DFT results

Within r2SCAN+rVV10, the etch step CF4(g) → CF3 (on 1 Rh) + F (on 3 Rh) (CF4 breaking its C-F bond) on bare Rh(111) (0.99 nm² cell) (remark: r2SCAN+rVV10's magnetism here may be an artefact) is found to have a r(F-C) at the TS, bond broken of 2.08 Å and a lower bound on the imaginary frequency of the first-order saddle point of 296 1/cm.

Within r2SCAN+rVV10, the etch step CF4(g) → CF3 (near the surface, with no covalent bond to it) + F (on 1 Ti) (CF4 breaking its C-F bond) on bare TiC(100) (1.21 nm² cell) is found to have a r(F-C) at the TS, bond broken of 1.99 Å and a lower bound on the imaginary frequency of the first-order saddle point of 368 1/cm.